DFT results

- Hf5GaSn3 (space group P63/mcm, no. 193), DFT-r2SCAN optimised crystal structure: PBEsol + Boltzmann transport with a constant mean free path (remark: the same calculation in r2SCAN missed its lab check; so anisotropic that a polycrystal's value can lie far from the mean) 295 K ordinary Hall coeff. (low field, B along a, − for electrons, + for holes) -0.284 ×10⁻¹⁰ m³/C, normal Hall coefficient at 295 K in a weak magnetic field parallel to c (negative for n-type conduction) -2.85 ×10⁻¹⁰ m³/C, ordinary RH at 295 K (low-field limit, directional average, negative if electron-like) -1.14 ×10⁻¹⁰ m³/C
- Al_i in amorphous Cu50Zr50, geometry-optimized from the largest cavities, site average: r²SCAN (remark: a learned potential made the glass) Al magnetic moment at the saddle point of the easiest hop 0.0 μB, nearest-neighbour distance of Al at the saddle point of the lowest-barrier hop 2.43 Å